Simulation summary

1. Li₂CaMgBr₄Cl₂ (space group P1), uniaxial strain ε = +1% along [010]: DFT (r2SCAN) cell parameter a 6.693 Å, cell parameter along the b axis 6.870 Å, unit-cell parameter c 7.338 Å, theoretical density 3.130 g cm⁻³, mean NN distance 2.559 Å, smallest first-neighbour distance of calcium 2.704 Å
2. Y₂CuAu (space group Fm3̄m): DFT (LDA) DOS within ~0.2 eV of EF 0.557 states/eV per atom, mean carrier speed at the Fermi energy 4.321 10⁵ m/s
3. Cu₂TlGaSe₄ (space group I4̄2m): DFT (r2SCAN) E_form -0.43 eV/atom
4. AgCaYF6 (space group P3): DFT (r2SCAN) elastic constant C33 167.4 GPa, elastic constant C44 43.07 GPa, Poisson's ratio (Voigt–Reuss–Hill average) 0.317, speed of sound (longitudinal, polycrystalline) 5.391 km/s, polycrystalline transverse sound velocity 2.790 km/s, θD^el 399.7 K
5. wurtzite zinc oxide (space group P6₃mc), uniaxial strain ε = +2% along [112̄0]: LAK calculated band gap 1.45 eV; vs experimental value: unstrained ZnO (P63mc): band gap 3.2 eV (bulk)
6. K2CaSnS4 (space group P2/m): vdW-DF2 min. optical phonon freq. at Γ (imag. as negative) 47.81 cm^-1
7. Ba₂HfS₄ (space group I4/mmm): DFT (LDA) calculated band gap 0.58 eV
8. ScTaC₂ (space group R3̄m), keeping the YTaC₂ lattice: HSE12 calculated band gap 0.00 eV
9. Hf₂CN (space group Pmmn): PET-MAD-S 1.6 (machine-learned potential) E_form -1.60 eV/atom
10. Mg2ZnBN3 (space group P63/mmc): optB86b-vdW effective mass of electrons 0.22 m_e
11. VAu₃ (space group Pm3̄m): DFT (PBEsol) atomic volume 16.6 Å³ per atom
12. CaSnF₆ (space group Fm3̄m), P = 4 GPa: DFT (PBEsol) (remark: without LO-TO splitting) top zone-centre optical mode 659 cm^-1
13. K₃AuSe₂ (space group R3̄c): evGW@r2SCAN calculated band gap 4.48 eV
14. Cu₄Ag₄Ge (space group I4/mmm): hybrid DFT (HSE06) atomic volume 15.2 Å³ per atom
15. BeHg₃S₂Se₂ (space group Fmm2), biaxially strained by -2% in the (001) plane: hybrid DFT (HSE06) distance from beryllium to the furthest atom in its first coordination sphere 2.260 Å, perpendicular strain ε⊥ along the (001) normal 2.540 %
16. Y6SnGeC2 (space group Fm-3m): GAM (remark: without LO-TO splitting) top zone-centre optical mode 435 cm^-1
17. γ-germanium nitride, uniaxial strain ε = +1% along [001]: rMS-RPBEl atomic volume 10.1 Å³ per atom
18. RbHBrI (space group Pm), on the lattice of CsHBrI: DD-RSH-CAM calculated minimum direct energy gap 6.460 eV
19. YNiAl (space group P6̄2m): SevenNet-0 (machine-learned potential) E_form -0.62 eV/atom
20. B20 PtAl (space group P213), -0.8% biaxial strain in the (111) plane: DFT (r2SCAN) min. optical phonon freq. at Γ (imag. as negative) 100.5 cm^-1
21. CaLaZnNbO₆ (space group P1): DFT (r2SCAN) atomic volume 12.4 Å³ per atom
22. lutetium oxide (space group Pnma): DFT (r2SCAN) frequency of the highest optical mode at Γ in the computed cell 627.6 cm^-1
23. HfSiC2 (space group P3m1), -1% uniaxial strain along [0001]: DFT (r2SCAN) cell parameter a 3.376 Å, unit-cell parameter c 5.285 Å, theoretical density 7.340 g cm⁻³, mean NN distance 1.943 Å, smallest first-neighbour distance of hafnium 2.074 Å, distance from hafnium to the furthest atom in its first coordination sphere 2.224 Å
24. Ti₄NbCo (space group P4/mmm), shear strain of +4.5% between the [001] and [100] directions: DFT (r2SCAN) magnetic moment 0.08 μ_B/atom